Calculated properties

r2SCAN gives ScZr<sub>2</sub>Fe in Pnma, No. 62 a lattice constant a of 6.312 Å, a cell length b of 8.907 Å and a unit cell dimension c of 5.720 Å.
r2SCAN predicts that Ag<sub>6</sub>InSn in P-6m2, No. 187 has a lattice constant a of 5.971 Å and a unit cell dimension c of 4.816 Å.
HSE06 predicts that MgZn<sub>2</sub>F<sub>6</sub> in P-31m, No. 162 has a lattice constant a of 5.129 Å, a unit cell dimension c of 4.458 Å, a mass density of 4.399 g/cc, an average nearest-neighbor distance ⟨d<sub>NN</sub>⟩ of 2.032 Å and a shortest interatomic distance of 2.030 Å.
r2SCAN gives Te<sub>As</sub> in In<sub>4</sub>PAsSb<sub>2</sub> in Amm2, No. 38 (substituted fraction x = 1/4) a lattice constant a of 4.503 Å, a cell length b of 8.943 Å, a unit cell dimension c of 12.60 Å, a mean distance between the dopant and its 4 nearest neighbours of 2.944 Å and a lattice volume change on a per-atom basis of 2.238 %.
r2SCAN predicts that Ag<sub>14</sub>GaSn in Amm2, No. 38 has a lattice constant a of 9.435 Å, a cell length b of 5.861 Å and a unit cell dimension c of 10.21 Å.
r2SCAN gives Ga<sub>3</sub>AlN<sub>3</sub>As in Pm, No. 6 a lattice constant a of 8.025 Å, a cell length b of 3.343 Å and a unit cell dimension c of 8.059 Å.
r2SCAN+D3(BJ) predicts that ZrNbTe4 in C2/m has a lattice constant a of 15.06 Å, a cell length b of 3.817 Å and a unit cell dimension c of 6.621 Å.
PBEsol predicts that SnGe<sub>5</sub>SeTe<sub>5</sub> in P1, No. 1 has a lattice constant a of 4.172 Å, a cell length b of 7.231 Å and a unit cell dimension c of 11.32 Å.
r2SCAN predicts that Rb3KAg2Sb2 in Pm has a lattice constant a of 6.744 Å, a cell length b of 6.460 Å and a unit cell dimension c of 7.042 Å.
r2SCAN gives Re<sub>Zn</sub> in LiNbO3-type zinc metatitanate (substituted fraction x = 1/8) a lattice constant a of 5.083 Å, a unit cell dimension c of 13.86 Å, a mean distance between the dopant and its 6 nearest neighbours of 2.082 Å and a lattice volume change on a per-atom basis of 0.398 %.
r2SCAN gives Cs<sub>4</sub>NiAs<sub>2</sub> in R-3m, No. 166 a lattice constant a of 6.171 Å and a unit cell dimension c of 28.27 Å.
r2SCAN gives Bi on the Al site in Pt3Al in I4/mcm, #140 (site fraction 1/8) a lattice constant a of 5.533 Å, a unit cell dimension c of 7.889 Å, a mean distance between the dopant and its 12 nearest neighbours of 2.867 Å and a lattice volume change on a per-atom basis of 2.304 %.
r2SCAN gives Ti<sub>Zr</sub> (13-fold site) in Fe<sub>2</sub>Zr<sub>3</sub>Si<sub>4</sub> in C2/m, No. 12 (substituted fraction x = 1/9) a lattice constant a of 9.832 Å, a cell length b of 3.903 Å, a unit cell dimension c of 7.496 Å, a mean distance between the dopant and its 13 nearest neighbours of 2.817 Å and a lattice volume change on a per-atom basis of -1.343 %.
r2SCAN predicts that Y<sub>2</sub>GaTe in C2/c, No. 15 has a lattice constant a of 4.366 Å, a cell length b of 23.29 Å and a unit cell dimension c of 4.174 Å.
r2SCAN predicts that CrIr6Ti in P4/mmm has a lattice constant a of 5.415 Å and a unit cell dimension c of 3.829 Å.
r2SCAN gives Ge substituting for In in Ni3In in Pm-3m (12.5% Ge) a lattice constant a of 3.683 Å, a mean distance between the dopant and its 12 nearest neighbours of 2.532 Å and a lattice volume change on a per-atom basis of -1.644 %.
r2SCAN gives Ti<sub>Hf</sub> in KCuHfS<sub>3</sub> in Cmcm, No. 63 (substituted fraction x = 1/6) a lattice constant a of 3.706 Å, a cell length b of 14.11 Å, a unit cell dimension c of 9.713 Å, a mean distance between the dopant and its 6 nearest neighbours of 2.509 Å and a lattice volume change on a per-atom basis of -0.913 %.
r2SCAN predicts that Ge<sub>Ga</sub> in GaBP<sub>2</sub> in Pmc2<sub>1</sub>, No. 26 (substituted fraction x = 1/8) has a lattice constant a of 3.464 Å, a cell length b of 6.234 Å, a unit cell dimension c of 5.784 Å, a mean distance between the dopant and its 4 nearest neighbours of 2.343 Å and a lattice volume change on a per-atom basis of 0.048 %.
PBEsol gives HfGaF5 in C2/c a lattice constant a of 9.403 Å, a cell length b of 7.573 Å and a unit cell dimension c of 8.027 Å.
r2SCAN predicts that Fe<sub>Cu</sub> in SrCuGe in P-6m2, No. 187 (substituted fraction x = 1/8) has a lattice constant a of 4.164 Å, a unit cell dimension c of 4.683 Å, a mean distance between the dopant and its 3 nearest neighbours of 2.395 Å and a lattice volume change on a per-atom basis of 0.581 %.
r2SCAN gives K<sub>2</sub>Mn<sub>3</sub>S<sub>4</sub> in P2/c, No. 13 (remark: not the ground state) a lattice constant a of 7.290 Å, a cell length b of 6.005 Å and a unit cell dimension c of 11.03 Å.
PBEsol predicts that Mn<sub>Fe</sub> in CrFe<sub>2</sub>Ni<sub>9</sub> in P4/mmm, No. 123 (substituted fraction x = 1/8) has a lattice constant a of 3.489 Å, a unit cell dimension c of 10.49 Å, a mean distance between the dopant and its 12 nearest neighbours of 2.487 Å and a lattice volume change on a per-atom basis of 0.133 %.
r2SCAN gives Pt<sub>Ir</sub> in TaMoIr<sub>2</sub> in P4/mmm, No. 123 (substituted fraction x = 1/16) a lattice constant a of 3.962 Å, a unit cell dimension c of 3.896 Å, a mean distance between the dopant and its 12 nearest neighbours of 2.799 Å and a lattice volume change on a per-atom basis of 0.150 %.
HSE06 predicts that As<sub>N</sub> (4-fold site) in K<sub>2</sub>BC<sub>3</sub>N<sub>3</sub> in Fdd2, No. 43 (substituted fraction x = 1/12) has a lattice constant a of 10.97 Å, a cell length b of 13.87 Å, a unit cell dimension c of 9.094 Å, an average distance from the dopant site to its nearest neighbor of 1.691 Å and a lattice volume change on a per-atom basis of 4.943 %.